a-SiO2 terminated by OH at an areal density of 4.1 nm⁻², band of the symmetric C-H stretch of CH3 bonded to N (one mode per cell) at the reacting site after the step O-H* + (O)2Hf(NEtMe)2* → (O)3Hf(NEtMe)* + HNEtMe (earlier: Hf(NEtMe)4 binds at O-H and loses NEtMe as HNEtMe, then the grafted group loses NEtMe as HNEtMe to another O-H), 1.5 nm² surface cell by rev-vdW-DF2 (remark: such values missed their lab check in r2SCAN+rVV10; one small patch, and a learned potential made the glass; the product may have lower forms) => harmonic vibrational frequency 2892 cm⁻¹